Simulation summary

Compound  Space group  Case  Functional  Remark  Result
the aqueous cleavage of the Ge-O bond of Ge(OH)F2-OGe(OH)3 (a cluster model of GeO2) by H2O2 (keeping its O-O bond)  -  3 further explicit waters, etchant at 1 mol/L, associative path  r²SCAN-D4/SMD//B3LYP-D4  this method missed its lab check; another of the molecules may react from a side branch more easily  log10(k$_{Eyring}$/s⁻¹) per bond at 25 °C with 1 mol/L etchant 8.5
amorphous In-Ga-Zn-O (In:Ga:Zn = 1:2:1)  -  Ga atom (bonded to 4 O; 3.90 Å from the defect) at an O vacancy holding one H (charge -1; as H on metal; the missing O was bonded to 1 In and 2 Ga; nearest metals Ga at 1.9 Å, Ga at 1.9 Å, Zn at 3.0 Å, Ga at 3.1 Å and Ga at 3.2 Å)  r2SCAN meta-GGA  such values missed their lab check; a learned potential made the glass; it may ionize in a larger cell; metals trap two of the electrons, and in HSE06 such forms are almost never as stable as charge +1; includes a lasting rearrangement of the glass  ⁷¹Ga quadrupole coupling constant (C_Q) 11.5 MHz; η$_Q$ 0.58
a-HfO$_2$ with OH coverage of 6.7 nm⁻²  -  C atom (in C5H9O2; bonded to 3 H and C; one of 3 alike) of reacted tBuCOOH (split into C5H9O2 (on Hf) and H (on O)), adsorption density 0.84 nm⁻²  r²SCAN ΔSCF on r²SCAN+rVV10 geometries  not checked against measurements; one small patch, and a learned potential made the glass; other products may be lower  core-level C 1s binding-energy shift (relative to C bonded to 3 H and C in gaseous tBuCOOH, a mean over 3 such atoms) -0.70 eV; initial-state part of the C 1s shift (relative to C bonded to 3 H and C in gaseous tBuCOOH, a mean over 3 such atoms) 0.13 eV; final-state (screening) part of the C 1s shift (relative to C bonded to 3 H and C in gaseous tBuCOOH, a mean over 3 such atoms) -0.83 eV
stibnite (Sb$_2$S$_3$)  -  Sb-site Ta, Wyckoff position 4c, coordinated by 5 S at an average distance of 2.70 Å  G₀W₀@r²SCAN + r²SCAN+rVV10 relaxation energies  a lower state may be missing; spin-orbit coupling matters here, and is left out; less sure for a partly filled d or f shell; not converged with the cell's size; not checked against measurements  (2+/+) double donor level above the valence band 1.47 eV
diamond-cubic Ge  Fd-3m, No. 227  pair made of substitutional Sn and a F interstitial defect, experimental cell, Q = +1, pseudo-Cs symmetry (strictly C1)  RPBE  -  d(F–Ge) at the defect (64-atom host supercell, 1 k-point) 1.931 angstrom
clean (111) surface of gold  -  surface Au atom (bonded to 2 H and 9 Au; 0.2 Å above the adsorbate-free surface's top heavy atom) beside the adsorbed product of the step H2 → H* + H* (H2 dissociates at a bond to H), adsorption density 0.86 nm⁻²  r²SCAN ΔSCF on r²SCAN+rVV10 geometries  the real surface's full reconstruction is left out; the product may have lower forms  BE(Au 4f7/2) relative to the Fermi edge with single-line experimental calibration 83.98 eV; XPS chemical shift of Au 4f7/2 from the substrate component 0.04 eV; ΔBE_initial(Au 4f7/2) vs. substrate peak 0.07 eV; final-state contribution to the Au 4f7/2 core-level shift relative to the substrate peak -0.03 eV
excess argon atom in a-TaN  -  in one cell, at the most stable site, with nearby atoms N 2.54, Ta 2.62, N 2.71, Ta 2.77, N 2.79, N 2.80, Ta 2.85, N 2.91, Ta 3.34 Å away, without zero-point energy  r2SCAN meta-GGA  not checked against measurements; a most stable site has a host atom moved to another place, and a lower one may have been missed; a learned potential made the glass  E$_s$ at the lowest-energy site per atom, relative to gas-phase Ar 3.28 eV
reaction Ni(CH2CHCH2)(Cp)* → Ni(CH2CCH2)(Cp)* + H* on Ni-terminated δ-Ni2Si(100) (axes b < a < c) precovered with 5.7 CH3 per nm²  -  1.05 nm² of surface per periodic cell  harmonic transition-state theory on RPBE//rev-vdW-DF2  the layer rearranges into a higher form than its reference, and a lower one may exist; may be too fast, as any rise to the separated fragments isn't counted; the reactant is unbound in this method, so this means little  log10 k$_f$(200 °C) in s⁻¹ 5.0; log10 k$_f$(300 °C) in s⁻¹ 6.4; log10 k$_f$(400 °C) in s⁻¹ 7.3
aqueous conversion of [CrO2(C2O4)(H2O)] (distorted trigonal bipyramidal, singlet, ligand bound by 2 carboxyl O) to [CrO2(C2HO4)(OH)(H2O)] (octahedral, singlet, ligand bound by 2 carboxyl O, protonated at carboxyl O)  -  balanced by liquid water; ligand, in any protonation state: oxalate  PBE0-D3(BJ)/SMD//B3LYP-D4 with no outer waters  not checked against measurements  standard Gibbs free energy change at 25 °C 23.7 kJ/mol
4H-SiC  -  pair made of a C-on-Si antisite and Si-site Ti, 4H polytype, charge -1, C1 symmetry, local vibrational mode: the highest of 5, mostly of atoms other than the defect's C, in a phonon gap  PBEsol at r²SCAN's lattice  its lab check passed, but had no case like this  harmonic frequency calculated in the 96-atom host supercell with one k-point 700 cm^-1
a single Nb adatom at a B step (with a triangular microfacet) of Zn(0001)  -  -  RPBE  the same calculation in r2SCAN+rVV10 missed its lab check on barriers  energy barrier for adatom hops across the upper terrace 1.040 eV
breaking of the Si-Ge bond in a cluster model of SiGe, SiH$_2$(GeH$_3$)-GeH$_3$, on reaction with OH⁻ in the aqueous phase  -  no further explicit waters, etchant at 1 mol/L, an alternative to the lowest path found, direct path with no adduct  LC-ωPBE-D3(BJ)/SMD//B3LYP-D4  this method missed its lab check; with so few waters the barrier may be far off; ωB97M-V's barriers for Ge and SiGe are far above those from measured etch rates  ΔG‡ at 25 °C (maximum rise in G from the reactants or any prior minimum) 38.4 kJ/mol
wurtzite AlN  -  Al-site Mn, charge 0, spin 2, about C3v symmetry, nucleus: Al with 4 N at 1.86 to 1.90 Å, 3.13 Å from the atom with the most spin, mean of 6 alike  HSE06 hybrid DFT  the isotropic part lacks core polarization  ²⁷Al isotropic hyperfine coupling constant 4.40 MHz; ²⁷Al dipolar hyperfine coupling b (A$_∥$ = a$_{iso}$ + 2b) 0.68 MHz
wurtzite AlN with Mg on 16.7% of the cation sites and Si on 16.7% of the cation sites  -  (0001) film at +3% biaxial strain, one quasi-random Al32Mg8Si8N48 cell, lowest unconstrained path found for polarization reversal in 48 formula units  r²SCAN+rVV10  not checked against measurements  ferroelectric switching energy barrier 74.6 meV per formula unit
BN  F-43m  Se on N's site  r2SCAN meta-GGA  -  Q$_{Bader}$(Se), q = +1 -1.26 e
hafnon (HfSiO$_4$)  -  pair made of Si-site Al and Hf-site La, q = -1, S = 1/2, approximately C1 symmetry  HSE06 hybrid DFT  -  summed spin population Σρ(Al) -0.01 electrons; summed spin population Σρ(Hf) -0.02 electrons; summed spin population Σρ(La) 0.01 electrons; summed spin population Σρ(O) 1.02 electrons; summed spin population Σρ(Si) 0.00 electrons
CH$_3$ on Al/Ni-terminated NiAl(110) + 1.2 iPr-dad/nm² precoverage  -  1.64 nm² cell, iPr-dad: 1,4-diisopropyl-1,4-diazabutadiene  optB88-vdW//rev-vdW-DF2  the same calculation in rev-vdW-DF2 missed its lab check on clean surfaces; the clean surface's cell may differ in width  change in E$_{ads}$ with respect to the pristine surface (positive = less strongly bound) -0.03 eV
gaseous AlMe2(NEt2)  -  name: (diethylamido)dimethylaluminium  CCSD(T)//ωB97X-D3(BJ)  not checked against measurements; the ion is at best metastable  EA (adiabatic) -0.18 eV; E(neutral) − E(anion) at the anion's equilibrium geometry 0.48 eV
gas-phase conversion of Sn(CH$_3$)$_4$ to Sn(CH$_3$)$_3$(PH$_2$) via protonolysis by PH$_3$ with release of CH$_4$  -  -  ωB97X-D3(BJ)  -  S(TS) − S(separated reactants) at 298 K and 1 bar on the singlet spin surface -135.2 J/(mol K); zero-point energy correction to the activation enthalpy from separated reactants (singlet pathway) -2.3 kJ/mol
TaBr$_5$ + SiHCl → Ta(SiHBrCl)Br$_4$ (insertion, gas phase)  -  -  ωB97X-D3(BJ)  the bond is only partly broken in the product  distance in the product between the formerly bonded Ta and Br atoms 2.88 angstrom; Mayer bond order of the broken Ta-Br bond in the product 0.39; r(Ta–Si) for the bond formed in the product 2.56 angstrom; Ta–Si Mayer bond order in the product (new bond) 0.86; r(Si–Br) for the bond formed in the product 2.28 angstrom; Si–Br Mayer bond order in the product (new bond) 0.94
amorphous In-Ga-Zn-O (In:Ga:Zn = 3:2:1)  -  O atom (bonded to 3 In and 1 Zn; 2.61 Å from the defect) at an O vacancy holding one H (charge -1; as H on metal; the missing O was bonded to 2 In and 1 Ga; nearest metals In at 1.9 Å, In at 2.1 Å, Ga at 2.4 Å, Ga at 3.3 Å and Ga at 3.4 Å)  HSE06 on r²SCAN geometries  such values missed their lab check; a learned potential made the glass; it may ionize in a larger cell; metals trap two of the electrons, and in HSE06 such forms are almost never as stable as charge +1  ¹⁷O quadrupolar coupling constant C_Q 1.88 MHz
an O vacancy near the interface of amorphous SiO2 on β-Ga2O3(-201)  -  5.1 Å into the amorphous SiO2 from interface 1, total charge 0, reaction: Si-Si + HF → Si-F + H-Si  HSE06 hybrid DFT  one path at one site in one model; an end point may not be fully relaxed; not checked against measurements  forward reaction barrier 1.40 eV; reverse barrier 3.00 eV; ΔE$_{rxn}$ -1.60 eV
reaction Ni(tmeda)Cl2* + SiH3* → Ni(tmeda)Cl* + SiH3Cl* on Ni/Si-terminated NiSi(010) (axes b < a < c)  -  tmeda: tetramethylethylenediamine  RPBE//rev-vdW-DF2  this method puts whole depositions too far uphill; a pose with a barely broken bond is lower; may include a sideways shift of the top layer, which this method favours  reaction energy relative to isolated adsorbed species, without coadsorbate interactions -0.19 eV
HfAl$_2$O$_5$ in non-crystalline form  -  reaction Hf-O + HCl → Hf-Cl + H-O of one molecule with one Hf-O bond, at one 3.89 Å bond picked for a low transition state and for a low product, with the attacked Hf bonded to 6 O, and the leaving O to 1 Al and 2 Hf at angles of 64°, 67° and 134° to the bond  r²SCAN+rVV10  a learned potential made the glass; the molecule falls apart with no barrier; the attacked bond doesn't fully break  computed cell bandgap at the Γ point after the reaction 4.59 eV